At the HSE06 on r²SCAN geometries level, an O atom (bonded to 1 In and 2 Zn; 3.50 Å from the defect) at an O vacancy holding one H (charge -1; as H on metal; the missing O was bonded to 1 Ga and 3 Zn; nearest metals Zn at 2.0 Å, Ga at 2.2 Å, Zn at 2.5 Å, Zn at 2.5 Å and Zn at 2.7 Å) in a-InGaZnO4 at a low density of 5.53 g/cm³ (remark: such values missed their lab check; a learned potential made the glass; it may ionize in a larger cell; metals trap two of the electrons, and in HSE06 such forms are almost never as stable as charge +1; the sign means little, as η is near 1) shows a ¹⁷O quadrupole coupling C_Q (eQV_zz/h) of 4.76 MHz.